Simulation summary

rev-vdW-DF2 predicts that Cr substituting for Pt in SnPtS4 (P3m1) (1 in 4) has a cell spin magnetic moment of 2.001 μ_B and a largest single-site spin moment (m$_{max}$) of 2.573 μ_B. LDA gives Bi$_\text{Sn}$ (site 3 of 3) in HfSn$_3$S$_8$ (Cm) (1/6 substitution) (remark: doubtful: the moment doesn't fit the electron count, so bands are partly filled on this k-mesh) a cell spin magnetic moment of 0.729 μ_B and a largest single-site spin moment (m$_{max}$) of 0.073 μ_B. GGA-PBEsol gives Ga$_\text{Si}$ (site 1 of 2) in LuSi$_2$NbO$_8$ (I$\bar{4}$m2) (1/6 substitution) (remark: doubtful) a cell spin magnetic moment of 0.598 μ_B and a largest single-site spin moment (m$_{max}$) of 0.108 μ_B. GGA-PBE predicts that Y$_2$Sc$_4$In$_2$CN$_7$ (Fdd2) (two solute atoms far from each other) (remark: doubtful: the moment doesn't fit the electron count, so bands are partly filled on this k-mesh) has a cell spin magnetic moment of 0.857 μ_B and a largest single-site spin moment (m$_{max}$) of 0.115 μ_B. GGA-PBEsol gives a substitutional vanadium impurity at the Sn site (site 1 of 2) in Ba$_2$SrSn$_3$O$_9$ (P4/mmm) (1/6 substitution) (remark: doubtful: the moment doesn't fit the electron count, so bands are partly filled on this k-mesh) a cell spin magnetic moment of 0.877 μ_B and a largest single-site spin moment (m$_{max}$) of 0.824 μ_B. GGA-PBE gives Mn$_\text{Co}$ in B20 CoSi (P2$_1$3) (1/16 substitution) (remark: doubtful: the moment doesn't fit the electron count, so bands are partly filled on this k-mesh) a cell spin magnetic moment of 1.738 μ_B and a largest single-site spin moment (m$_{max}$) of 0.617 μ_B. LDA gives B$_\text{Si}$ (site 1 of 2) in ordered Sn$_{0.25}$Si$_{0.75}$O$_2$ (Cmmm) (1/6 substitution) (remark: doubtful: the moment doesn't fit the electron count, so bands are partly filled on this k-mesh) a cell spin magnetic moment of 0.678 μ_B and a largest single-site spin moment (m$_{max}$) of 0.172 μ_B. rev-vdW-DF2 predicts that neutral V$_\text{Mo}$ in SnMoS$_4$ (P$\bar{6}$m2) (24-atom supercell at +2.4% (0001) epitaxial strain) has a cell spin magnetic moment of 1.919 μ_B and a largest single-site spin moment (m$_{max}$) of 0.244 μ_B. GGA-PBEsol predicts that Hg$_\text{Al}$ in Al$_2$AsPO$_8$ (I$\bar{4}$) (1/4 substitution) has a cell spin magnetic moment of 1 μ_B and a largest single-site spin moment (m$_{max}$) of 0.188 μ_B. GGA-PBEsol predicts that neutral V$_\text{Br}$ in RbKBrI (P4/mmm) (supercell of 32 atoms) (remark: doubtful: the moment doesn't fit the electron count, so bands are partly filled on this k-mesh) has a cell spin magnetic moment of 0.750 μ_B and a largest single-site spin moment (m$_{max}$) of 0.152 μ_B. GGA-PBEsol predicts that Sb$_\text{Cd}$ in zinc blende CdTe (1/16 substitution) has a cell spin magnetic moment of 0.926 μ_B and a largest single-site spin moment (m$_{max}$) of 0.139 μ_B. r²SCAN gives neutral V$_\text{Ga}$ (site 3 of 3) in Ga$_3$Al$_3$P$_5$As (P3m1) (supercell of 36 atoms) (remark: doubtful: the moment doesn't fit the electron count, so bands are partly filled on this k-mesh) a cell spin magnetic moment of 0.893 μ_B and a largest single-site spin moment (m$_{max}$) of 0.107 μ_B.